Relaxed structures from a DFT study of the aqueous equilibrium [Ga(H2O)6]³⁺ + C4H13N3 ⇌ [Ga(C4H13N3)(H2O)3]³⁺ + 3 H2O; ligand, in any protonation state: diethylenetriamine

They can include metastable forms and fragments. Learned potentials proposed many of the starting structures.

A dissolved species (4 C, 1 Ga, 21 H, 3 N and 4 O atoms, charge +3, singlet), relaxed in B3LYP-D4 in a continuum of water:
33
pbc="F F F"
Ga -0.212 -0.013 -1.053
N 2.772 0.613 0.901
C 1.828 0.977 1.994
C 0.53 0.186 1.988
N -0.457 0.618 0.955
C -1.852 0.231 1.311
C -2.155 -1.157 0.767
N -1.878 -1.146 -0.691
H 3.631 1.173 0.963
H 3.049 -0.375 0.959
H 1.634 2.056 1.913
H 2.34 0.792 2.947
H 0.071 0.341 2.977
H 0.722 -0.889 1.878
H -0.426 1.641 0.91
H -2.528 0.967 0.854
H -1.993 0.261 2.4
H -3.201 -1.428 0.964
H -1.505 -1.912 1.229
H -2.675 -0.75 -1.202
H -1.758 -2.097 -1.052
O 1.334 1.014 -1.316
O -0.325 -0.69 -3.035
O -1.417 1.581 -1.653
O 0.939 -1.699 -0.617
H -0.908 2.293 -2.077
H 0.604 -2.594 -0.798
H 2.327 0.781 -0.056
H 0.358 -1.338 -3.28
H -2.18 1.409 -2.233
H 1.769 0.812 -2.157
H 1.84 -1.667 -0.98
H -0.282 0.01 -3.709

A dissolved species (4 C, 1 Ga, 23 H, 3 N and 5 O atoms, charge +3, singlet), relaxed in B3LYP-D4 in a continuum of water:
36
pbc="F F F"
Ga 0.298 -1.14 1.131
N -2.351 0.17 -2.132
C -1.207 0.688 -2.943
C -0.443 1.794 -2.235
N 0.246 1.265 -1.03
C 1.028 2.239 -0.221
C 1.888 1.536 0.819
N 1.109 0.684 1.758
H -2.827 -0.594 -2.627
H -3.054 0.903 -1.963
H -1.613 1.074 -3.886
H -0.552 -0.166 -3.164
H -1.108 2.61 -1.918
H 0.315 2.2 -2.918
H 0.849 0.451 -1.273
H 0.312 2.93 0.246
H 1.678 2.809 -0.898
H 2.641 0.903 0.332
H 2.417 2.315 1.387
H 1.725 0.433 2.537
H 0.361 1.245 2.184
O 1.884 -2.084 2.158
O -0.482 -3.09 1.02
O -1.327 -0.431 0.395
O 1.301 -1.245 -0.463
O -0.519 -1.215 3.08
H -0.474 0.821 -0.404
H 1.672 -2.674 2.901
H 2.459 -2.592 1.561
H 0.154 -3.777 0.756
H -1.228 -3.159 0.399
H -2.046 -0.196 -1.188
H -1.961 -0.134 1.064
H 0.989 -1.974 -1.017
H -1.187 -0.535 3.278
H -0.946 -2.066 3.277

A dissolved species (4 C, 1 Ga, 19 H, 3 N and 3 O atoms, charge +3, singlet), relaxed in B3LYP-D4 in a continuum of water:
30
pbc="F F F"
Ga -0.537 0.545 0.257
N -1.266 -1.343 0.547
C -0.952 -2.126 -0.679
C 0.49 -1.842 -1.084
N 0.762 -0.373 -1.076
C 2.135 -0.014 -0.629
C 2.223 -0.134 0.891
N 1.077 0.579 1.522
H -0.826 -1.773 1.369
H -2.274 -1.346 0.732
H -1.088 -3.201 -0.5
H -1.652 -1.811 -1.464
H 0.7 -2.256 -2.079
H 1.171 -2.319 -0.367
H 0.608 0 -2.017
H 2.325 1.02 -0.948
H 2.881 -0.667 -1.105
H 3.177 0.277 1.246
H 2.169 -1.186 1.203
H 1.32 1.558 1.701
H 0.861 0.167 2.434
O -2.051 0.808 -1.132
O 0.021 2.449 -0.338
O -1.728 1.361 1.689
H 0.214 2.59 -1.282
H -2.641 1.56 1.415
H -2.932 0.441 -0.944
H -0.584 3.165 -0.076
H -1.403 2.153 2.155
H -2.199 1.718 -1.44

A dissolved species (4 C, 1 Ga, 21 H, 3 N and 4 O atoms, charge +3, singlet), relaxed in B3LYP-D4 in a continuum of water:
33
pbc="F F F"
Ga -0.077 0.059 -1.073
N 2.468 1.012 1.319
C 1.348 1.08 2.298
C 0.239 0.072 2.049
N -0.678 0.425 0.926
C -2.007 -0.239 1.052
C -1.97 -1.596 0.366
N -1.524 -1.388 -1.034
H 3.188 1.709 1.542
H 2.924 0.091 1.335
H 0.96 2.109 2.28
H 1.769 0.892 3.295
H -0.358 0.036 2.973
H 0.648 -0.933 1.88
H -0.838 1.436 0.967
H -2.75 0.407 0.563
H -2.284 -0.346 2.11
H -2.961 -2.069 0.394
H -1.249 -2.265 0.855
H -2.313 -1.097 -1.621
H -1.178 -2.261 -1.444
O 1.267 1.366 -1.041
O 0.185 -0.409 -3.099
O -1.486 1.462 -1.701
O 1.312 -1.431 -0.613
H -1.082 2.295 -1.999
H 2.23 -1.208 -0.842
H 2.117 1.194 0.326
H 0.974 -0.947 -3.285
H -2.138 1.217 -2.38
H 1.84 1.32 -1.821
H 1.178 -2.354 -0.888
H 0.245 0.363 -3.689

A dissolved species with 12 outer waters (4 C, 1 Ga, 45 H, 3 N and 16 O atoms, charge +3, singlet), relaxed in B3LYP-D4 in a continuum of water:
69
pbc="F F F"
Ga -0.638 -0.085 0.012
N 1.611 0.73 2.654
C 0.409 1.162 3.419
C -0.839 0.346 3.126
N -1.493 0.639 1.823
C -2.897 0.152 1.801
C -2.936 -1.302 1.351
N -2.244 -1.403 0.047
H 2.433 1.28 2.929
H 1.831 -0.258 2.824
H 0.249 2.226 3.199
H 0.643 1.064 4.487
H -1.555 0.586 3.928
H -0.624 -0.729 3.193
H -1.533 1.667 1.722
H -3.457 0.777 1.091
H -3.36 0.263 2.792
H -3.975 -1.652 1.276
H -2.408 -1.945 2.068
H -2.889 -1.185 -0.717
H -1.908 -2.36 -0.113
O 0.851 1.091 0.135
O -0.174 -0.844 -1.856
O -1.795 1.282 -1.014
O 0.459 -1.562 0.928
H -1.268 2.009 -1.453
H 1.4 -1.581 0.595
H 1.445 0.865 1.605
H 0.363 -1.682 -1.894
H -2.282 0.843 -1.757
H 1.584 0.885 -0.478
H 0.099 -2.475 0.747
H 0.271 -0.179 -2.45
O 2.88 -1.707 -0.17
H 3.064 -0.881 -0.671
H 3.687 -1.923 0.355
O 1.286 -3.104 -1.853
H 1.679 -3.422 -2.679
H 2.029 -2.748 -1.304
O -2.781 -0.328 -2.974
H -1.904 -0.756 -2.928
H -2.857 0.005 -3.882
O 0.611 3.702 0.229
H 0.762 2.708 0.238
H 1.429 4.111 0.547
O -1.723 3.592 1.672
H -0.89 3.745 1.166
H -2.433 3.853 1.067
O 0.968 1.077 -3.342
H 0.505 1.906 -3.054
H 0.933 1.058 -4.31
O -0.364 3.163 -2.256
H -0.883 3.858 -2.728
H 0.066 3.59 -1.479
O 5.047 -2.378 1.378
H 5.546 -3.133 1.027
H 5.708 -1.674 1.471
O -0.3 -6.169 1.569
H -0.181 -6.979 1.048
H 0.467 -6.149 2.163
O 3.041 0.61 -1.646
H 2.43 0.816 -2.393
H 3.697 1.322 -1.625
O -0.563 -3.867 0.071
H 0.06 -3.885 -0.685
H -0.433 -4.706 0.572
O -1.846 5.001 -3.644
H -2.695 5.204 -3.219
H -1.416 5.864 -3.751

A dissolved species with 12 outer waters (4 C, 1 Ga, 43 H, 3 N and 15 O atoms, charge +3, singlet), relaxed in B3LYP-D4 in a continuum of water:
66
pbc="F F F"
Ga 0.543 -0.488 -0.426
N -0.092 -2.422 -0.061
C 0.409 -3.276 -1.161
C 1.869 -2.932 -1.432
N 2.049 -1.458 -1.533
C 3.332 -0.963 -0.98
C 3.273 -0.981 0.549
N 1.998 -0.395 1.033
H 0.268 -2.736 0.85
H -1.115 -2.468 -0.014
H 0.316 -4.343 -0.91
H -0.207 -3.079 -2.049
H 2.216 -3.419 -2.354
H 2.49 -3.299 -0.604
H 1.976 -1.184 -2.515
H 3.478 0.06 -1.349
H 4.173 -1.579 -1.332
H 4.133 -0.432 0.957
H 3.331 -2.013 0.92
H 2.135 0.581 1.327
H 1.681 -0.919 1.858
O -0.847 -0.454 -1.962
O 1.153 1.309 -1.114
O -0.804 0.294 0.822
H 1.393 1.358 -2.089
H -1.749 0.401 0.475
H -1.633 -1.036 -1.75
H 0.576 2.096 -0.921
H -0.563 1.182 1.24
H -1.242 0.454 -2.097
O 1.843 1.338 -3.66
H 1.379 0.549 -4.037
H 1.508 2.098 -4.158
O 2.442 2.356 2.161
H 2.914 2.344 3.009
H 2.887 3.039 1.636
O -3.27 0.645 0.029
H -3.111 1.223 -0.748
H -3.641 1.211 0.755
O -1.996 1.704 3.934
H -2.066 1.911 4.879
H -1.791 0.741 3.874
O -1.352 -0.917 3.266
H -1.198 -0.59 2.35
H -2.162 -1.449 3.213
O -0.441 3.416 -0.576
H -0.092 4.305 -0.739
H -0.501 3.308 0.403
O -2.087 1.908 -2.128
H -2.364 2.305 -2.967
H -1.549 2.587 -1.656
O -4.052 2.169 2.132
H -3.382 2.014 2.839
H -4.905 1.945 2.534
O -0.281 2.576 1.988
H 0.679 2.554 2.212
H -0.799 2.433 2.813
O 0.894 -2.508 2.816
H 0.097 -2.044 3.156
H 1.223 -3.041 3.555
O -2.916 -1.853 -1.03
H -3.292 -1.058 -0.589
H -3.611 -2.191 -1.614
O 0.542 -0.976 -4.316
H 0.019 -1.027 -5.13
H -0.108 -0.886 -3.584
